DFT results

With LDA, we obtain for t-phase Hf$_{0.5}$Zr$_{0.5}$O$_{2}$ (P42/nmc) with 6.25% Ga (cation-site basis) and 1.56% compensating O vacancies (O-site basis) (epitaxially strained to the (111) plane of the polar phase at +3% biaxial strain, in its own lowest-energy orientation, single Hf$_{15}$Zr$_{15}$Ga$_{2}$O$_{63}$ SQS) (remark: the same calculation in r2SCAN+rVV10 missed its lab check; the tetragonal cell is distorted, and is tetragonal only on average) a relative energy ΔE (vs. monoclinic film) of 18.4 meV per formula unit.